{"formula": "CoAl2Si2", "sg": "C2/m", "xc": "PET-OMat-S (machine-learned potential)", "remark": "without LO-TO splitting", "top optical phonon [cm⁻¹]": 420}
{"formula": "Ta2Fe3Co", "sg": "#194", "xc": "EAM (force field)", "remark": "without LO-TO splitting", "top optical phonon [cm⁻¹]": 428}
{"formula": "YRuZn2", "sg": "#139", "xc": "PET-OMat-S (machine-learned potential)", "remark": "without LO-TO splitting", "top optical phonon [cm⁻¹]": 228}
{"formula": "ordered TiIn0.5Al0.5", "sg": "#123", "xc": "MACE-MPA-0 (machine-learned potential)", "remark": "without LO-TO splitting", "top optical phonon [cm⁻¹]": 292}
{"formula": "MgZrTiO5", "sg": "#12", "xc": "rigid-ion Morse (force field)", "remark": "without LO-TO splitting", "top optical phonon [cm⁻¹]": 1028}
{"formula": "GaSBr", "sg": "#31", "xc": "rVV10", "remark": "without LO-TO splitting", "top optical phonon [cm⁻¹]": 328}
{"formula": "Ti3MoRh", "sg": "#63", "xc": "DFT (PBEsol)", "remark": "without LO-TO splitting", "top optical phonon [cm⁻¹]": 303}
{"formula": "In2Ga2BAs5", "sg": "#8", "xc": "DFT (PBEsol)", "remark": "without LO-TO splitting", "top optical phonon [cm⁻¹]": 586}
{"formula": "Ba2AgAuAs2", "sg": "P-6m2", "xc": "PET-OMat-S (machine-learned potential)", "remark": "without LO-TO splitting", "top optical phonon [cm⁻¹]": 149}
{"formula": "KNaCdSnS4", "sg": "I-4", "xc": "PET-OMat-S+D3(BJ) (machine-learned potential)", "remark": "without LO-TO splitting", "top optical phonon [cm⁻¹]": 351}
{"formula": "W2Mo2Co", "sg": "#8", "xc": "DFT (PBEsol)", "remark": "without LO-TO splitting", "top optical phonon [cm⁻¹]": 245}
{"formula": "BaSrPdAl", "sg": "#160", "xc": "DFT (PBEsol)", "remark": "without LO-TO splitting", "top optical phonon [cm⁻¹]": 269}
{"formula": "Zn6InGa8", "sg": "#148", "xc": "PET-MAD-S 1.6 (machine-learned potential)", "remark": "without LO-TO splitting", "top optical phonon [cm⁻¹]": 209}
{"formula": "In2HfCl2Br4", "sg": "#12", "xc": "DFT (PBEsol)", "remark": "without LO-TO splitting", "top optical phonon [cm⁻¹]": 297}
{"formula": "RhAsTe", "sg": "#14", "xc": "MACE-MPA-0 (machine-learned potential)", "remark": "without LO-TO splitting", "top optical phonon [cm⁻¹]": 226}
{"formula": "ZrSnS4", "sg": "#74", "xc": "optB88-vdW", "remark": "without LO-TO splitting", "top optical phonon [cm⁻¹]": 322}
{"formula": "Y2CuTe", "sg": "#63", "xc": "DFT (PBEsol)", "remark": "without LO-TO splitting", "top optical phonon [cm⁻¹]": 183}
{"formula": "Zr2Nb2CN3", "sg": "#160", "xc": "DFT (PBEsol)", "remark": "without LO-TO splitting", "top optical phonon [cm⁻¹]": 629}
{"formula": "Zr5C4", "sg": "R-3m", "xc": "PET-OMAD-S (machine-learned potential)", "remark": "without LO-TO splitting", "top optical phonon [cm⁻¹]": 635}
{"formula": "PtNi2Ge4", "sg": "#166", "xc": "PET-OMat-S (machine-learned potential)", "remark": "without LO-TO splitting", "top optical phonon [cm⁻¹]": 241}
{"formula": "CdHg2Zn2Se5", "sg": "#119", "xc": "PET-OMat-S (machine-learned potential)", "remark": "without LO-TO splitting", "top optical phonon [cm⁻¹]": 201}
{"formula": "AuTlS2", "sg": "#127", "xc": "DFT (PBEsol)", "remark": "without LO-TO splitting", "top optical phonon [cm⁻¹]": 324}
{"formula": "V5CoPt4", "sg": "#123", "xc": "SevenNet-0 (machine-learned potential)", "remark": "without LO-TO splitting", "top optical phonon [cm⁻¹]": 264}
{"formula": "Hf2FeCu", "sg": "#225", "xc": "DFT (PBEsol)", "remark": "without LO-TO splitting", "top optical phonon [cm⁻¹]": 177}
{"formula": "Hf4C2SbAs", "sg": "#187", "xc": "DFT (PBEsol)", "remark": "without LO-TO splitting", "top optical phonon [cm⁻¹]": 565}
{"formula": "Hf6C3N2O", "sg": "#12", "xc": "SevenNet-0 (machine-learned potential)", "remark": "without LO-TO splitting", "top optical phonon [cm⁻¹]": 616}
{"formula": "Zr4FeCu3", "sg": "#123", "xc": "EAM (force field)", "remark": "without LO-TO splitting", "top optical phonon [cm⁻¹]": 228}
{"formula": "W5RuPt4", "sg": "#123", "xc": "PET-OMAD-S (machine-learned potential)", "remark": "without LO-TO splitting", "top optical phonon [cm⁻¹]": 214}
{"formula": "HfNiGe2", "sg": "Pmn21", "xc": "MACE-MPA-0 (machine-learned potential)", "remark": "without LO-TO splitting", "top optical phonon [cm⁻¹]": 245}
{"formula": "Cs3H2F", "sg": "#139", "xc": "DFT (PBEsol)", "remark": "without LO-TO splitting", "top optical phonon [cm⁻¹]": 608}
{"formula": "ordered In0.5Al0.5Se", "sg": "#9", "xc": "PET-OMAD-S (machine-learned potential)", "remark": "without LO-TO splitting", "top optical phonon [cm⁻¹]": 362}
{"formula": "La2AlSi", "sg": "#26", "xc": "PET-OMAD-S (machine-learned potential)", "remark": "without LO-TO splitting", "top optical phonon [cm⁻¹]": 322}